DFT results

| Formula | Space group | Theory | Remark | Energy of mixing from LiBr and KBr in the Fm-3m structure [meV/atom] |
|---|---|---|---|---|
| LiKBr2 | P4/mmm | PBEsol | doubtful: the cell and its end members may not have kept one structure | 129.5 |
| KLi3Br4 | Pm-3m | PBEsol | doubtful: the cell and its end members may not have kept one structure | 124.8 |